Simulation summary

Crystal & Symmetry & Theory & Result \\
\hline
Sr$_2$TaVO$_6$ & I4/m & r2SCAN+U & maximum sphere-projected spin moment 1.47 μ_B \\
MgZnGe2O6 & C2/c & r²SCAN & ΔH$_f$ -2.05 eV atom⁻¹ \\
C4H7N3O2 & P21/c & r2SCAN+rVV10 & E_above_hull 94 meV/atom; cohesive energy (E$_{coh}$) 4.65 eV atom⁻¹; mass density 1.62 g/cm³ \\
CaPdO(AsO$_4$) & P$\bar{1}$ & r²SCAN & magnitude of C$_Q$(As) 41.5 MHz; frequency of the uppermost As NQR line 22.0 MHz \\
NaScIn$_2$I$_6$ & R3 & r2SCAN+rVV10 & E_above_hull 50 meV/atom; cohesive energy (E$_{coh}$) 2.96 eV atom⁻¹; mass density 4.51 g/cm³; formation energy E$_f$ calculated with spin–orbit coupling (SOC) -1.010 eV atom⁻¹ \\
Li$_6$CrH$_8$ & Fm$\bar{3}$m & r²SCAN & Cr magnetic moment 2.62 μ_B \\
Sc$_2$NiSn$_6$ & Cmmm & r²SCAN & calculated energy gap 0.00 eV \\
La2Au4Ga3Sb & P-4m2 & r²SCAN & 5p orbital population per Sb atom (occupied states) 3.4; E$_F$-referenced center of mass of the occupied Sb 5p partial DOS -3.86 eV \\
hexagonal antiperovskite Ba$_3$BiN & - & r2SCAN+rVV10 & splitting of the top two valence bands 0.09 eV \\
Cu$_2$CdIn$_2$Se$_5$ & Cm & r2SCAN+rVV10 & elastic tensor component C$_{46}$ -4.9 GPa \\
Rb$_2$ZnBiH & P2$_1$/m & r2SCAN+rVV10 & average Bader volume of Rb 32.4 Å^3; average Bader volume of Zn 23.2 Å^3; average Bader volume of Bi 58.2 Å^3; average Bader volume of H 16.3 Å^3 \\
LaScPd & P4/nmm & r²SCAN & G-modulus 15.0 GPa; Young's modulus of elasticity 41.8 GPa; negative ratio of transverse to axial strain 0.40; mass density 6.37 g/cm³; bulk modulus B 66.4 GPa; universal elastic anisotropy (A$_U$) 0.68 \\
LiThPt$_2$Ga$_2$ & P$\bar{3}$m1 & r²SCAN & λ$_{dip}$ (reflectance) 400 nm; reflectance at the local minimum of the reflection spectrum 39 % \\
YScCuAl & F$\bar{4}$3m & r²SCAN & V/N 20.6 Å3/atom \\
HfPd3Al2 & P-3m1 & r²SCAN & reflectivity for light of wavelength 450 nm 37 %; reflectivity for light of wavelength 550 nm 48 %; reflectivity for light of wavelength 633 nm 50 %; reflectivity for light of wavelength 650 nm 51 % \\
Au$_2$SbTe$_2$ & P$\bar{3}$m1 & r2SCAN+rVV10 & ΔH$_f$ 0.01 eV atom⁻¹ \\
TiV$_2$Si$_6$ & C222 & r²SCAN & titanium electric field gradient (V$_{zz}$) -2.17 ×10²¹ V/m²; EFG asymmetry parameter η at the Ti site 0.09; magnitude of C$_Q$(Ti) 13.0 MHz; frequency of the uppermost Ti NQR line 2.78 MHz; vanadium electric field gradient (V$_{zz}$) -1.75 ×10²¹ V/m²; EFG asymmetry parameter η at the V site 0.96 \\
Ag$_2$Cl$_6$F & C2/c & r2SCAN+rVV10 & worst-axis ρ$_{0λ}$ 203 ×10⁻¹⁶ Ω m² \\
Ca$_2$NiO$_4$ & I4/mmm & r2SCAN+U & 3d orbital population per Ni atom (occupied states) 8.0; E$_F$-referenced center of mass of the occupied Ni 3d partial DOS -3.77 eV; 2p orbital population per O atom (occupied states) 5.1; E$_F$-referenced center of mass of the occupied O 2p partial DOS -2.05 eV \\
Pt5InGa & P4/mmm & r²SCAN & 4s orbital population per Ga atom (occupied states) 1.2; E$_F$-referenced center of mass of the occupied Ga 4s partial DOS -7.31 eV; 4p orbital population per Ga atom (occupied states) 2.3; E$_F$-referenced center of mass of the occupied Ga 4p partial DOS -3.79 eV \\
Ca$_{12}$Ag$_6$Ga & Im$\bar{3}$ & r²SCAN & minimum Ag–Ag interatomic distance 2.73 Å; nearest-neighbour bond length d(Ca–Ag) 2.96 Å; nearest-neighbour bond length d(Ca–Ga) 3.58 Å \\
ScNb$_6$Sn$_6$ & P6/mmm & r²SCAN & bulk modulus B 121 GPa \\
CaPdPb & P$\bar{6}$2m & r²SCAN & ΔH$_f$ -0.69 eV atom⁻¹ \\
C16H18N2 & P-1 & r2SCAN+rVV10 shifted to the HSE06 gap & calculated onset energy in excess of the band gap E$_g$ 0.10 eV; direct-transition absorption onset at α = 10 × 10⁴ cm⁻¹ 2.80 eV; direct absorption coefficient at 589 nm 0.00 per μm; ideal solar cell efficiency η (thickness L = 0.5 μm, direct absorption) 6.7 % \\